Computed values

| Formula | Space group | Method | Result |
|---|---|---|---|
| tetragonal intermetallic SrMgSn | P4/nmm, tetragonal | r2SCAN meta-GGA | electron occupation of the 5s subshell per tin atom 1.7; DOS-weighted average of E − E$_F$ over occupied Sn 5s states -7.43 eV; electron occupation of the 5p subshell per tin atom 4.5; DOS-weighted average of E − E$_F$ over occupied Sn 5p states -2.01 eV |
| orthorhombic CaCd$_3$O$_4$ (calcium cadmium oxide) | Cmmm, orthorhombic | r2SCAN meta-GGA | electron occupation of the 4d subshell per cadmium atom 9.9; band center ε_4d − E$_{VBM}$ of occupied Cd states -6.81 eV; electron occupation of the 2p subshell per oxygen atom 5.3; band center ε_2p − E$_{VBM}$ of occupied O states -2.02 eV |